Calculated properties

Task: estimate the DFT-PBEsol result for ordered ScHf2.5Zr0.5N4 (I4/mmm).
Answer: formation energy -2.04 eV per atom

Task: estimate the SCAN result for IrKCs2H6 (Fm-3m) (remark: doubtful: it includes the strain energy of another functional's geometry).
Answer: formation energy -0.46 eV per atom

Task: estimate the MS0 result for Ir2LaGeP (P4/nmm) (remark: doubtful: it includes the strain energy of another functional's geometry).
Answer: formation energy -0.87 eV per atom

Task: estimate the MACE-MPA-0 (machine-learned potential) result for ordered Mg0.5Cd0.5HfTiO5 (Cm).
Answer: formation energy -3.09 eV per atom

Task: estimate the DFT-PBEsol result for Al2GaP3 (C2221).
Answer: formation energy -0.52 eV per atom

Task: estimate the DFT-PBEsol result for ordered IrSbTe0.75S0.25 (R3).
Answer: formation energy -0.41 eV per atom

Q: What does DFT-HSE06 give for ordered In0.5Ga0.5As (I-42d)?
A: The formation energy is -0.40 eV per atom.

Task: estimate the DFT-PBEsol result for WTaHf2Si2 (Pmn21).
Answer: formation energy -0.74 eV per atom

Q: What does DFT-r2SCAN give for MgHgCd6S4Se4 (Pm)?
A: The formation energy is -0.79 eV per atom.

Q: What does DFT-HSE06 give for ordered InP0.5As0.5 (Pmc21)?
A: The formation energy is -0.34 eV per atom.

Q: What does DFT-HSE06 give for AlMo2Nb2C3 (P63/mmc)?
A: The formation energy is -0.47 eV per atom.

Q: What does DFT-PBEsol give for Zn2IrTa (F-43m)?
A: The formation energy is -0.26 eV per atom.

Task: estimate the MACE-MPA-0 (machine-learned potential) result for Ca2AsH (P4/nmm).
Answer: formation energy -0.97 eV per atom

Q: What does BLYP give for WTaZrHfSi2 (Pmn21) (remark: doubtful: it includes the strain energy of another functional's geometry)?
A: The formation energy is -0.53 eV per atom.

Q: What does r2SCAN+rVV10 give for Sn2NiLa6 (Fm-3m)?
A: The formation energy is -0.53 eV per atom.

Task: estimate the DFT-HSE06 result for CaCsI3 (R-3c).
Answer: formation energy -1.85 eV per atom

Task: estimate the DFT-r2SCAN result for SnGe4C (Cm).
Answer: formation energy 0.39 eV per atom

Task: estimate the revTPSS result for Al3MoSc4 (I4/mmm).
Answer: formation energy -0.36 eV per atom

Task: estimate the rMS-RPBEl result for Mg2RuIn (P63/mmc).
Answer: formation energy -0.04 eV per atom

Q: What does DFT-r2SCAN give for SnTaZrSe6 (Cm) (remark: doubtful: it includes the strain energy of another functional's geometry)?
A: The formation energy is -0.94 eV per atom.

Task: estimate the DFT-PBEsol result for ordered NdAlSi0.5Ge1.5 (P3m1).
Answer: formation energy -0.55 eV per atom

Task: estimate the DFT-r2SCAN result for Cu4Ag (I4/mmm).
Answer: formation energy 0.07 eV per atom

Q: What does r2SCAN+rVV10 give for SnNi2Zr (P63/mmc) (remark: doubtful: it includes the strain energy of another functional's geometry)?
A: The formation energy is -0.55 eV per atom.

Task: estimate the vdW-DF-C09 result for BiNi2SbO8 (Imm2) (remark: doubtful: it includes the strain energy of another functional's geometry).
Answer: formation energy -0.96 eV per atom